LC-ωPBE-D3(BJ)/SMD//B3LYP-D4 run on cleavage of the Ti–O bond by H2O2 (O–O bond retained) in water for the Ti(OH)3-OTi(OH)3 cluster model of TiO2, microsolvated by 3 extra waters, 1 mol/L etchant, metal binds the entering ligand first (remark: this method missed its lab check; includes the metal's uptake of water; the metal may hold too few waters; forms with a further bridge, which can be much lower, were left out) finished: Gibbs energy of the reactant complex relative to the separated reactants (25 °C) = 12.4 kJ/mol, Gibbs energy of the first transition state relative to the separated reactants (Ti-O forms, 25 °C) = 10.6 kJ/mol, Gibbs energy of the first intermediate relative to the separated reactants (with the bond whole and a new group other than water on the metal, 25 °C) = 6.9 kJ/mol, Gibbs energy of the second transition state relative to the separated reactants (H transfer, 25 °C) = 13.0 kJ/mol, Gibbs energy of the second intermediate relative to the separated reactants (with the bond whole and a new group other than water on the metal, 25 °C) = -7.6 kJ/mol, Gibbs energy of the third transition state relative to the separated reactants (H transfer, 25 °C) = -10.1 kJ/mol
r2SCAN ΔSCF on HSE06 geometries run on amorphous HfO2 on amorphous In2O3, O atom (bonded to 2 In at 2.06 to 2.10 Å and 1 Hf at 2.17 Å; 4.1 Å from the defect's centre; 1.4 Å into the amorphous In2O3 from the interface) at Al on In's site with added H (charge +1; 1.0 Å into the amorphous HfO2 from the interface) in a stack (remark: atoms' shifts narrowly missed their lab check; one small model of the interface) finished: core-level O 1s binding-energy shift (relative to the mean line inside the amorphous In2O3 without the defect) = 0.01 eV
HSE06 run on BiSbTe3 [P2/m], Bi-site Er, ordered phase of the alloy finished: distance from the Er atom to its nearest neighbour, Te (charge 0) = 3.06 Å, displacement of the Er atom from the lattice site (charge 0) = 0.16 Å
ωB97M-V//ωB97X-D3(BJ) run on the gas-phase ligand exchange Co(CH2CHCH2)(CO)3 + BCl3 → CoCl(CO)3 + BCl2CH2CHCH2 (remark: not checked against measurements; part of the path wasn't followed, so the barrier may be higher) finished: transition-state enthalpy at 298 K (relative to the separated reactants, singlet path, step 1 of 2) = 63.6 kJ/mol
transition-state theory on PBEsol with r2SCAN+rVV10's prefactor run on single Co adatom on the Cu(111) surface whose outermost layer is one-quarter Ir (remark: not checked against measurements; the added element's arrangement is assumed) finished: rate per path of hopping in the easiest direction (25 °C) = 5.7 s⁻¹, rate per path of hopping in the easiest direction (100 °C) = 1300 s⁻¹, rate per path of hopping in the easiest direction (250 °C) = 600000 s⁻¹, rate per path of hopping in the easiest direction (400 °C) = 1.8e+07 s⁻¹
LAK on r2SCAN geometries run on amorphous Ga-Zn oxide (Ga:Zn = 2:1), O atom (bonded to 2 Ga and 2 Zn; 3.64 Å from the defect) at interstitial H (charge -1; as a hydroxyl; nearest metals Zn at 2.4 Å, Ga at 2.4 Å, Ga at 2.4 Å, Zn at 2.5 Å and Ga at 2.6 Å) (remark: such values missed their lab check; a learned potential made the glass; metals trap two of the electrons; includes a lasting rearrangement of the glass) finished: quadrupole coupling C_Q of ¹⁷O = 3.28 MHz
r²SCAN run on InP, S–P complex (S_P–P_In), charge +1, C3v symmetry, local vibrational mode: the 3rd highest of 6 found about its light atoms, 2-fold degenerate, in a phonon gap (remark: further local modes may be missing) finished: share of the mode's kinetic energy (on the defect's S) = 0.20, share of the mode's kinetic energy (on a P 2.27 Å from the defect's P, the highest in share of 3 such) = 0.09, share of the mode's kinetic energy (on a P 2.27 Å from the defect's P, the 2nd highest in share of 3 such) = 0.09, share of the mode's kinetic energy (on a P 2.27 Å from the defect's P, the 3rd highest in share of 3 such) = 0.08, share of the mode's kinetic energy (on a nearby P, the higher in share of 2 such) = 0.04, share of the mode's kinetic energy (on a nearby P, the lower in share of 2 such) = 0.04
r2SCAN+rVV10 run on α-cristobalite SiO2(101) surface with 4.9 single silanol groups per nm², C atom (in C9H24N3O3Zr; bonded to 3 H and N; one of 3 alike) of the adsorbed product of the step O-Zr(NEtMe)3* + O3 → O-Zr(NEtMe)2(NMeCHMe-OOOH)* (earlier: Zr(NEtMe)4 binds at O-H and loses NEtMe as HNEtMe), adsorbate coverage of 0.61 per nm² (remark: the product may have lower forms) finished: shortest bond length C-H = 1.09 Å, longest bond length C-H = 1.10 Å, bond length C-N = 1.46 Å, height above the adsorbate-free surface's top heavy atom = 3.8 Å
HSE06 run on polar orthorhombic HfO2 [Pca21], Al–Al complex (Al_Hf–Al_Hf), charge -1, spin 1/2, about C1 symmetry, nucleus: Al with 6 O at 1.86 to 2.03 Å, part of the defect, 1.86 Å from the atom with the most spin (remark: this charge is never the stable one; the electron may be partly the host's own) finished: quadrupole coupling eQVzz/h of ²⁷Al = -6.32 MHz, field-gradient asymmetry η = 0.40, net spin on the atom (in its Voronoi cell) = -0.009 electrons, net s spin on the atom (in its PAW sphere) = -0.004 electrons, net p spin on the atom (in its PAW sphere) = -0.005 electrons, net d spin on the atom (in its PAW sphere) = -0.001 electrons
PBEsol run on diffusion of the interstitial O along the coincidence interface of tetragonal MoSi2(110) with β-Si3N4(0001), commensurate 3:1 interface supercell, rotated 29.9°, Si3N4 strained 3.1%/2.8% (remark: the same calculation in r2SCAN missed its lab check; an idealized interface; some host atoms leave their sites in the lowest form) finished: migration barrier (along [-111]) = 1.33 eV, migration barrier (in the plane, perpendicular to [-111]) = 1.33 eV, migration barrier in the easiest direction minus the bulk's = 0.46 eV, migration barrier in the easiest direction minus the bulk's, plus the segregation energy = -3.06 eV
r2SCAN with HSE06 band edges run on HfZrO4 [P-1], Ag in an interstitial position, ordered alloy, under the most favorable growth conditions for the defect, Δμ_Ag = 0 eV relative to the elemental phase (remark: a lower state may be missing; an unsure finite-size correction; not checked against measurements) finished: formation energy with Fermi level at valence band top (charge +3) = -1.48 eV
harmonic transition-state theory on optB88-vdW//rev-vdW-DF2 run on ligand-loss step (cyclo[C(CH2CH2)CHCHCHCH])Ir(COD)(ad) → cyclo[C(CH2CH2)CHCHCHCH](ad) + Ir(COD)(ad) on the (100) facet of Ir, cod: 1,5-cyclooctadiene (remark: the same calculation in rev-vdW-DF2 missed its lab check on barriers; an adsorbate's ring lies on the surface, and has nearly left its metal; close to its periodic image, so may depend on the cell's size; the barrier may be far too high, as the path may not begin at the reactant's lowest pose; no saddle, as the path falls straight to the products) finished: log10 of the forward rate constant in s⁻¹ (200 °C) = 7.2, log10 of the forward rate constant in s⁻¹ (300 °C) = 8.2, log10 of the forward rate constant in s⁻¹ (400 °C) = 8.8
binary-encounter-Bethe (BEB) theory on Hartree-Fock orbitals with an ωB97M-V threshold run on gaseous InH3(py), name: trihydrido(pyridine)indium (remark: this method missed its lab check) finished: peak total electron-impact ionization cross section = 16.8 Å²
PBEsol on r2SCAN+rVV10 geometries run on perovskite SrTiO3:Na,Ta (4 Na_Sr + 4 Ta_Ti per 8 f.u.), single SQS, zero stress, space group P1, pseudocubic axes with a ≤ b ≤ c (remark: not checked against measurements) finished: mean Born effective charge of Ti along a = 6.99 e, mean Born effective charge of Ti along b = 6.76 e, mean Born effective charge of Ti along c = 6.27 e, mean Born effective charge of Ta along a = 7.99 e, mean Born effective charge of Ta along b = 7.86 e, mean Born effective charge of Ta along c = 7.77 e
transition-state theory on r2SCAN+rVV10 run on otherwise unpassivated InN(10-10) surface, reaction Al(CH3)3(g) + NH2* → NH(Al(CH3)2)* + CH4(g) (exchange with a surface group; the two bonds swap partners) at a surface In atom, adjacent N-H group, surface supercell of 1.61 nm² (remark: not checked against measurements; the surface rearranged as it relaxed) finished: log10 of the rate constant of crossing the barrier in s⁻¹ (from the adsorbed state, 400 °C) = 2.4, log10 of the rate constant of crossing the barrier in s⁻¹ (from the adsorbed state, 550 °C) = 4.4, log10 of the rate constant of crossing the barrier in s⁻¹ (from the adsorbed state, 700 °C) = 5.8
harmonic transition-state theory on r2SCAN+rVV10//rev-vdW-DF2 run on the reaction RhH(CO)4* → Rh(CO)4* + H* on Rh(111) precovered with 6.0 NH per nm², 1.01 nm² cell (remark: the same calculation in rev-vdW-DF2 missed its lab check on clean surfaces' barriers; a bond is so stretched that an adsorbate may be little more than its pieces; the layer rearranges into a higher form than its reference, and a lower one may exist; an adsorbed state may be short-lived; it may split as it lands; the slab's lower magnetic state isn't used; may be too fast, as any rise to the separated fragments isn't counted) finished: log10 of the forward rate constant in s⁻¹ (200 °C) = 13.0, log10 of the forward rate constant in s⁻¹ (300 °C) = 13.0, log10 of the forward rate constant in s⁻¹ (400 °C) = 12.9